formula & space group & theory & remark & energy of mixing from NaH and LiH in the Fm-3m structure [meV/atom] \\
\hline
cubic Na$_{3}$LiH$_{4}$ & No. 221 & DFT-PBE & doubtful: the cell and its end members may not have kept one structure & 43.76 \\